r2SCAN shifted to the HSE06 gap gives AgPb(CO3)2 in No. 15 a refractive index at 589 nm (at 14° from a) of 1.61, a refractive index at 589 nm (along b) of 1.51 and a refractive index at 589 nm (at 24° from c) of 1.80.
r2SCAN+rVV10 shifted to the HSE06 gap predicts that NpBr2Cl2 in No. 65 has a refractive index at 589 nm (along a) of 1.85, a refractive index at 589 nm (along b) of 2.24 and a refractive index at 589 nm (along c) of 1.97.
r2SCAN shifted to the HSE06 gap gives Ca2O(SO4) in C2/m a refractive index at 589 nm (nearly perpendicular to the bc plane) of 1.68, a refractive index at 589 nm (at 3° from c) of 1.69 and a refractive index at 589 nm (along b) of 1.69.
r2SCAN+rVV10 shifted to the HSE06 gap predicts that C18H16N2S2 in No. 14 has a refractive index at 589 nm (at 44° from c) of 1.68, a refractive index at 589 nm (along b) of 1.98 and a refractive index at 589 nm (at 41° from a) of 2.12.
r2SCAN+rVV10 shifted to the HSE06 gap gives Rb2MgSe2 in No. 72 a refractive index at 589 nm (along a) of 2.00, a refractive index at 589 nm (along b) of 1.99 and a refractive index at 589 nm (along c) of 2.02.
r2SCAN shifted to the HSE06 gap predicts that SrCeN2 in No. 166 has a refractive index at 589 nm (across c) of 3.53 and a refractive index at 589 nm (along c) of 2.99.
r2SCAN shifted to the HSE06 gap gives Na2SnH2F8 in No. 12 a refractive index at 589 nm (along b) of 1.38, a refractive index at 589 nm (at 40° from c) of 1.38 and a refractive index at 589 nm (at 16° from a) of 1.41.
r2SCAN shifted to the HSE06 gap gives K3CrH7 in No. 42 a refractive index at 589 nm (along a) of 1.74, a refractive index at 589 nm (along b) of 1.70 and a refractive index at 589 nm (along c) of 1.74.
r2SCAN shifted to the HSE06 gap gives infinite-layer SrCuO2 in No. 123 a refractive index at 589 nm (across c) of 3.23 and a refractive index at 589 nm (along c) of 1.97.
r2SCAN shifted to the HSE06 gap gives CsKTcO4 in No. 11 a refractive index at 589 nm (at 38° from a) of 1.61, a refractive index at 589 nm (along b) of 1.65 and a refractive index at 589 nm (at 20° from c) of 1.73.
r2SCAN+rVV10 shifted to the HSE06 gap gives C16H8F2N2O2 in No. 14 a refractive index at 589 nm (at 45° from c) of 0.64, a refractive index at 589 nm (along b) of 0.99 and a refractive index at 589 nm (at 41° from a) of 2.04.
r2SCAN+U+rVV10 shifted to the HSE06 gap predicts that Ca3MnI8 in R-3m has a refractive index at 589 nm (across c) of 2.05 and a refractive index at 589 nm (along c) of 2.02.
r2SCAN shifted to the HSE06 gap predicts that KSn4(PO4)3 in R3c has a refractive index at 589 nm (across c) of 1.87 and a refractive index at 589 nm (along c) of 1.86.
r2SCAN shifted to the HSE06 gap predicts that Na3YPu2S6 in No. 12 has a refractive index at 589 nm (nearly perpendicular to the ab plane) of 2.13, a refractive index at 589 nm (at 6° from a) of 2.39 and a refractive index at 589 nm (along b) of 2.44.
r2SCAN+rVV10 shifted to the HSE06 gap gives TlYMnSe3 in No. 63 a refractive index at 589 nm (along a) of 2.93, a refractive index at 589 nm (along b) of 2.79 and a refractive index at 589 nm (along c) of 2.94.
r2SCAN shifted to the HSE06 gap gives RaPdPoO6 in No. 149 a refractive index at 589 nm (across c) of 2.38 and a refractive index at 589 nm (along c) of 2.18.
r2SCAN shifted to the HSE06 gap predicts that NaVTeO6 in No. 163 has a refractive index at 589 nm (across c) of 2.32 and a refractive index at 589 nm (along c) of 2.06.
r2SCAN+rVV10 shifted to the HSE06 gap gives LaHP2O7·3H2O in No. 41 a refractive index at 589 nm (along a) of 1.60, a refractive index at 589 nm (along b) of 1.57 and a refractive index at 589 nm (along c) of 1.58.
r2SCAN+U+rVV10 shifted to the HSE06 gap predicts that Ni(NH3)2Br2 in No. 12 has a refractive index at 589 nm (at 6° from a) of 1.76, a refractive index at 589 nm (along b) of 1.87 and a refractive index at 589 nm (nearly perpendicular to the ab plane) of 1.90.
r2SCAN+rVV10 shifted to the HSE06 gap predicts that PdSnS3 in No. 12 has a refractive index at 589 nm (along a) of 2.74, a refractive index at 589 nm (perpendicular to the ab plane) of 3.09 and a refractive index at 589 nm (along b) of 3.27.
r2SCAN shifted to the HSE06 gap gives NdBi2O4Cl in P4/mmm a refractive index at 589 nm (across c) of 2.35 and a refractive index at 589 nm (along c) of 2.25.
r2SCAN shifted to the HSE06 gap gives Pr3Si2S8Cl in No. 15 a refractive index at 589 nm (at 12° from a) of 2.42, a refractive index at 589 nm (along b) of 2.44 and a refractive index at 589 nm (at 18° from c) of 2.49.
r2SCAN+rVV10 shifted to the HSE06 gap predicts that Na2ZrBr6 in No. 148 has a refractive index at 589 nm (across c) of 1.98 and a refractive index at 589 nm (along c) of 1.99.
r2SCAN+rVV10 shifted to the HSE06 gap predicts that C14H6CaCuN2O8 in No. 14 has a refractive index at 589 nm (at 49° from c) of 1.51, a refractive index at 589 nm (along b) of 1.95 and a refractive index at 589 nm (at 34° from a) of 1.98.